r²SCAN+SOC run on Zr3Ti3Ta2N2 [Fmmm] finished: calculated Eg = 0.0 eV
HSE06+D3(BJ) run on IrNi₃Se₈ (iridium nickel selenide) [P3̄m1], 2D form, number of layers: 3 finished: calculated Eg = 0.0 eV
r²SCAN+rVV10 run on ZnNbF6 [R-3] finished: calculated Eg = 0.0 eV
PBEsol run on YLu5Al2N2 [I4/mmm] finished: calculated Eg = 0.0 eV
HSE06 run on AgCuAl₂Te₄ (silver copper aluminum telluride) [I4̄2m], (100) surface, slab thickness = 12.1 Å finished: calculated Eg = 1.4 eV
HSE06 run on CoPtCuAl5, (110) film, about 8 Å thick finished: calculated Eg = 0.0 eV
r²SCAN+SOC run on C₂N₂NbZr₃ (112̄0) [R3̄m], slab thickness = 6.4 Å finished: calculated Eg = 0.0 eV
LDA run on L12 Ir₃Ta (311) [Pm3̄m], slab thickness = 5.9 Å finished: calculated Eg = 0.0 eV
HSE06 run on intermetallic YbSn₃, thin (111)-oriented layer, approximately 11 Å thick, with Pb on the outermost Sn sites (remark: 4f levels left out) finished: calculated Eg = 0.0 eV
HSE06 run on Ba3RhC3N3 [P63/m], (0001) surface, 5.7 Å film finished: calculated Eg = 0.5 eV
HISS run on TaNbInC (tantalum niobium indium carbide) [P6̄m2] finished: calculated Eg = 0.0 eV
PBEsol run on Ti2In5, (100) film, about 10 Å thick finished: calculated Eg = 0.0 eV
PBEsol run on Ba4LiCu2AgAs4 [Cm] finished: calculated Eg = 0.0 eV
HSE06 run on Ca₂GeO₆Ti [I4/m] finished: calculated Eg = 4.7 eV
HISS run on ScCuIn [P-62m], (10-10) surface, 12.7 Å film finished: calculated Eg = 0.0 eV
TASK run on intermetallic Y₂RhSn (100) [P2₁/m], slab thickness = 11.6 Å finished: calculated Eg = 0.0 eV
HSE06 run on CTe₂Y₄ (001) [C2/m], slab thickness = 21.8 Å finished: calculated Eg = 0.0 eV
HSE06 run on Au₄Cu₂PbTe₈Zr [Amm2] (remark: doubtful: the run may have ended in a false, metastable or unconverged electronic or spin state) finished: calculated Eg = 0.0 eV
HSE06 run on intermetallic LiCaTlSn [F4̄3m] finished: calculated Eg = 0.2 eV
OFR2 run on KVN₂ (potassium vanadium nitride) [I4₁/amd] finished: calculated Eg = 0.6 eV
LDA run on Ca₂AlSi (calcium aluminum silicide), thin (010)-oriented layer, ~11 Å thick, indexed on the ordered crystal's axes, outermost Ca replaced by Zr finished: calculated Eg = 0.0 eV
r2SCAN run on intermetallic FeCd₆ [Cmcm] finished: calculated Eg = 0.0 eV
LDA run on intermetallic Ta₂NbRu₂Cu (110) [P4mm], slab thickness = 4.3 Å finished: calculated Eg = 0.0 eV
sX-LDA run on Sn2PtS6 [R-3], sheet, 2 layers finished: calculated Eg = 2.4 eV
HISS run on Ag₂AsSbSr [P4/nmm] finished: calculated Eg = 0.0 eV
rVV10 run on HfSnS₄ (hafnium tin sulfide) [Pmc2₁] finished: calculated Eg = 0.0 eV
HSE06 run on intermetallic TiWAg₃Al₃ [Pmmm] finished: calculated Eg = 0.0 eV
HSE06 run on ordered GaP₀.₂Sb₀.₈ (100) [Imm2], slab thickness = 4.2 Å finished: calculated Eg = 1.7 eV
MGGAC run on MgYCu2 [Fm-3m], (110) surface, 4.6 Å film finished: calculated Eg = 0.0 eV
HISS run on LaYO₄ (lanthanum yttrium oxide) [Cm], (010) surface, slab thickness = 5.9 Å finished: calculated Eg = 4.5 eV
optPBE-vdW run on TmHg [Pm-3m] finished: calculated Eg = 0.0 eV
HSEsol run on ordered SrS₀.₈Se₀.₂ (100) [C2/m], slab thickness = 6.1 Å finished: calculated Eg = 1.3 eV